Computed values

According to ωB97M-V//PBE0-D3(BJ), the gas-phase reaction NbH(OEt)4 → Nb(OEt)3 + EtOH (remark: not checked against measurements) has a reaction enthalpy at 298 K of 199.6 kJ/mol, a Gibbs energy of reaction at 298 K and 1 bar of 139 kJ/mol, a Gibbs energy of reaction at 500 K and 1 bar of 98 kJ/mol and a Gibbs energy of reaction at 700 K and 1 bar of 57 kJ/mol.

According to RPBE//PBE0-D3(BJ), the gas-phase reaction Al(CH3CH(CH2)CH3)I2 → Al(CH3CH(CH2)CH3)I + I (remark: not checked against measurements) has a reaction enthalpy at 298 K of 299.1 kJ/mol.

According to r2SCAN-D4//PBE0-D3(BJ), the gas-phase reaction ReO3Et → ReO3H + C2H4 (remark: not checked against measurements) has a reaction enthalpy at 298 K of 152.1 kJ/mol.

At the PBE0-D3(BJ) level, the gas-phase reaction Si2H6 + NH3 → SiH3(NH2) + SiH4 (remark: not checked against measurements) shows a reaction enthalpy at 298 K of -30.1 kJ/mol and a reaction entropy at 298 K and 1 bar of 3 J/(mol K).

According to PBE0-D3(BJ)//ωB97X-D3(BJ), the gas-phase oxidative addition Ir(C2H4)Cp + H2 → IrH2(C2H4)Cp (remark: the same calculation in ωB97M-V missed its lab check on transition metals' reaction enthalpies) has a reaction enthalpy at 298 K of -184.0 kJ/mol.

According to PW6B95-D3(BJ)//ωB97X-D3(BJ), the exchange reaction AlH(CH₃)₂(g) + SiH₂I₂(g) → AlH(CH₃)I(g) + SiH₂ICH₃(g) (remark: not checked against measurements) has a reaction enthalpy at 298 K of -83.7 kJ/mol.

At the ωB97M(2)//PBE0-D3(BJ) level, the gas-phase reaction AlMe2(NEt2) → AlMe2(NHEt) + C2H4 (remark: not checked against measurements) shows a reaction enthalpy at 298 K of 72.9 kJ/mol.

At the optB88-vdW//PBE0-D3(BJ) level, the gas-phase reaction cyclo[CH2CH2CH2CH2CHCH] → chd + H2 (chd: 1,3-cyclohexadiene) (remark: not checked against measurements) shows a reaction enthalpy at 298 K of 95.8 kJ/mol.

According to PBE0-D3(BJ), the gas-phase reaction Se(OMe)2 + H2O → Se(OH)(OMe) + MeOH (remark: not checked against measurements) has a reaction enthalpy at 298 K of 12.5 kJ/mol and a reaction entropy at 298 K and 1 bar of 21 J/(mol K).

According to r2SCAN-D4//ωB97X-D3(BJ), the gas-phase ligand exchange Cu(iPr-amd) + Al(CH3)3 → Cu(CH3) + Al(iPr-amd)(CH3)2 (iPr-amd: N,N'-diisopropylacetamidinate) (remark: not checked against measurements) has a reaction enthalpy at 298 K of -133.2 kJ/mol.

At the RPBE//PBE0-D3(BJ) level, the gas-phase reaction HN(CH3)2 → CH3NH + CH3 shows a reaction enthalpy at 298 K of 299.2 kJ/mol.

According to PBE0-D3(BJ), the gas-phase reaction P(nPr)3 → PH(nPr)2 + propene (remark: not checked against measurements) has a reaction enthalpy at 298 K of 113.4 kJ/mol and a reaction entropy at 298 K and 1 bar of 187 J/(mol K).

At the CCSD(T)//PBE0-D3(BJ) level, the gas-phase reaction AlCl2(NEtMe) → AlHCl2 + MeN=CHMe (remark: not checked against measurements) shows a reaction enthalpy at 298 K of 163.7 kJ/mol.

According to r2SCAN-D4//ωB97X-D3(BJ), the gas-phase reaction Ru(EtCp)(dmpd) + Si(NH2)4 → Ru(NHSi(NH2)3)(EtCp) + Hdmpd (second reactant: a molecular model of an amino group; surface modeled: silicon nitride; Hdmpd: 2,4-dimethyl-1,3-pentadiene, dmpd: 2,4-dimethylpentadienyl) (remark: not checked against measurements; the new group bends back onto the metal, which a surface may not allow) has a reaction enthalpy at 298 K of 126.1 kJ/mol.

At the CCSD(T)//ωB97X-D3(BJ) level, the exchange reaction Nb(CH₃)₃Cl₂(g) + SiH₂Cl₂(g) → Nb(CH₃)₂Cl₃(g) + SiH₂ClCH₃(g) (remark: not checked against measurements) shows a reaction enthalpy at 298 K of -64.6 kJ/mol.

At the ωB97M-V//PBE0-D3(BJ) in PySCF level, the gas-phase reaction AlBrI2 → AlBrI + I (remark: not checked against measurements) shows a reaction enthalpy at 298 K of 317.9 kJ/mol.

According to ωB97M(2)//PBE0-D3(BJ), the gas-phase reaction MoHCl3 → MoCl2 + HCl (remark: not checked against measurements) has a reaction enthalpy at 298 K of 194.7 kJ/mol.

According to r2SCAN-D4//ωB97X-D3(BJ), the gas-phase reaction Si(OCH3)3(CH2CH2CH3) + Si(NH2)4 → Si(NH2)(OCH3)2(CH2CH2CH3) + Si(NH2)3(OCH3) (second reactant: a molecular model of an amino group; surface modeled: silicon nitride) (remark: not checked against measurements) has a reaction enthalpy at 298 K of 0.7 kJ/mol.

At the r2SCAN-D4//PBE0-D3(BJ) level, the gas-phase reaction B(OMe)3 → BH(OMe)2 + HCHO (remark: not checked against measurements) shows a reaction enthalpy at 298 K of 215.6 kJ/mol.

At the ωB97M(2)//PBE0-D3(BJ) level, the gas-phase reaction SiBr2(CH3)2 → SiBr2CH3 + CH3 (remark: not checked against measurements) shows a reaction enthalpy at 298 K of 389.6 kJ/mol.

According to CCSD(T)//PBE0-D3(BJ), the gas-phase reaction ScCl3 + H2O → ScCl2(OH) + HCl (remark: not checked against measurements) has a reaction enthalpy at 298 K of 21.8 kJ/mol.

According to r2SCAN+rVV10//PBE0-D3(BJ), the gas-phase reaction Al(Me-amd)(CH3)2 → AlH(CH3)2 + CH3NC(CH3)NCH2 (Me-amd: N,N'-dimethylacetamidinate) (remark: the same calculation in ωB97M-V missed its lab check) has a reaction enthalpy at 298 K of 329.2 kJ/mol.

At the ωB97M-V//PBE0-D3(BJ) level, the gas-phase reaction BCl2(OiPr) → BHCl2 + Me2CO (remark: not checked against measurements) shows a reaction enthalpy at 298 K of 188.7 kJ/mol, a Gibbs energy of reaction at 298 K and 1 bar of 136 kJ/mol, a Gibbs energy of reaction at 500 K and 1 bar of 100 kJ/mol and a Gibbs energy of reaction at 700 K and 1 bar of 65 kJ/mol.

According to ωB97M(2)//PBE0-D3(BJ), the gas-phase reaction Ir(iPr-amd)(cod) + NH3 → Ir(NH2)(cod) + HiPr-amd (cod: 1,5-cyclooctadiene, iPr-amd: N,N'-diisopropylacetamidinato) (remark: not checked against measurements; a species has a lower, rearranged form) has a reaction enthalpy at 298 K of 173.5 kJ/mol.

According to CCSD(T)//PBE0-D3(BJ), the gas-phase reaction SiI3N(C(CH3)(NCH(CH3)2))(CH(CH3)2) → SiI3NHCH(CH3)2 + CH3CH(CH3)NCCH2 (remark: not checked against measurements) has a reaction enthalpy at 298 K of 148.1 kJ/mol.

According to r2SCAN-D4//PBE0-D3(BJ), the gas-phase reaction AlH2(OMe) → AlH3 + HCHO (remark: not checked against measurements) has a reaction enthalpy at 298 K of 231.8 kJ/mol.

At the ωB97M-V//PBE0-D3(BJ) level, the gas-phase reaction Si(CH3)3(OC(CH3)(CHC(CH3)(O))) → Si(CH3)(OC(CH3)(CHC(CH3)(O))) + C2H6 (remark: not checked against measurements) shows a reaction enthalpy at 298 K of 137.5 kJ/mol.

According to r2SCAN+rVV10//PBE0-D3(BJ), the gas-phase reaction Al(N(CH3)2)2(iPr-amd) → Al(CH3CH(CH2)NC(CH3)NCH(CH3)CH3)(N(CH3)2) + HN(CH3)2 (iPr-amd: N,N'-diisopropylacetamidinate) (remark: not checked against measurements) has a reaction enthalpy at 298 K of 213.3 kJ/mol.

According to ωB97M(2)//PBE0-D3(BJ), the gas-phase reaction Al(CH3CH2CH2CH2)(CH3)2 → Al(CH3) + CH3CH2CH2CH2CH3 (remark: not checked against measurements) has a reaction enthalpy at 298 K of 137.4 kJ/mol.

According to RPBE//PBE0-D3(BJ), the gas-phase reaction AlHF2 → AlF + HF (remark: the same calculation in ωB97M-V missed its lab check) has a reaction enthalpy at 298 K of 209.9 kJ/mol.

According to r2SCAN-D4//PBE0-D3(BJ), the gas-phase reaction AgCp + H2O → Ag(OH) + CpH (remark: not checked against measurements) has a reaction enthalpy at 298 K of 70.7 kJ/mol.

According to ωB97M-V//PBE0-D3(BJ), the gas-phase reaction Ru(CH2CHCH2)2(cod) → Ru(CH2CHCH2)(cod) + CH2CHCH2 (cod: 1,5-cyclooctadiene) (remark: not checked against measurements; unsure, as CCSD(T) disagrees) has a reaction enthalpy at 298 K of 246.6 kJ/mol.